Computed values

Crystal	Case	Theory	d$_{TS}$(O-C), breaking bond [Å]	abs(ν$_{imag}$) at the TS, rigid slab [cm⁻¹]	net atomic Bader charges summed over the adsorbate in the transition state [e]	ZPVE correction to the forward barrier height [eV]
cleavage of CO$_{2}$* into CO* and O* on Ru(0001) with 5.9 CO per nm² preadsorbed	supercell area of 1.02 nm²	rev-vdW-DF2	1.71	435	-0.85	-0.04